1. amorphous As20Se80: r²SCAN+rVV10 (remark: a learned potential made the glass) cv (harmonic, 100 K) 0.228 J/(g K), cv (harmonic, 150 K) 0.268 J/(g K), cv (harmonic, 200 K) 0.288 J/(g K), cv (harmonic, 250 K) 0.298 J/(g K), cv (harmonic, 300 K) 0.304 J/(g K), cv (harmonic, 400 K) 0.310 J/(g K)
2. amorphous 62.6Al2O3-37.4SiO2 (mol%): r²SCAN+rVV10 (remark: a learned potential made the glass) cv (harmonic, 100 K) 0.226 J/(g K), cv (harmonic, 150 K) 0.396 J/(g K), cv (harmonic, 200 K) 0.547 J/(g K), cv (harmonic, 250 K) 0.672 J/(g K), cv (harmonic, 300 K) 0.773 J/(g K), cv (harmonic, 400 K) 0.915 J/(g K)
3. amorphous 51Nb2O5-49Ta2O5 (mol%): r²SCAN+rVV10 (remark: a learned potential made the glass) cv (harmonic, 500 K) 0.436 J/(g K), cv (harmonic, 600 K) 0.452 J/(g K)
4. amorphous Si0.41Ca0.25B0.19Al0.15O1.354N0.15: r²SCAN+rVV10 (remark: a learned potential made the glass) cv (harmonic, 100 K) 0.283 J/(g K), cv (harmonic, 150 K) 0.438 J/(g K), cv (harmonic, 200 K) 0.565 J/(g K), cv (harmonic, 250 K) 0.669 J/(g K), cv (harmonic, 300 K) 0.756 J/(g K), cv (harmonic, 400 K) 0.885 J/(g K)
5. amorphous Co70Hf16B14: r2SCAN (remark: a learned potential made the glass) cv (harmonic, 500 K) 0.334 J/(g K), cv (harmonic, 600 K) 0.338 J/(g K)
6. amorphous Fe73B15Ti12: r2SCAN (remark: a learned potential made the glass) cv (harmonic, 500 K) 0.490 J/(g K), cv (harmonic, 600 K) 0.498 J/(g K)
7. amorphous Si23C70H7 (2.629 g/cc): r²SCAN+rVV10 (remark: a learned potential made the glass) cv (harmonic, 100 K) 0.168 J/(g K), cv (harmonic, 150 K) 0.328 J/(g K), cv (harmonic, 200 K) 0.486 J/(g K), cv (harmonic, 250 K) 0.633 J/(g K), cv (harmonic, 300 K) 0.765 J/(g K), cv (harmonic, 400 K) 0.978 J/(g K)
8. amorphous Sn14As5Se72Te9: r²SCAN+rVV10 (remark: a learned potential made the glass) cv (harmonic, 100 K) 0.208 J/(g K), cv (harmonic, 150 K) 0.241 J/(g K), cv (harmonic, 200 K) 0.257 J/(g K), cv (harmonic, 250 K) 0.265 J/(g K), cv (harmonic, 300 K) 0.270 J/(g K), cv (harmonic, 400 K) 0.275 J/(g K)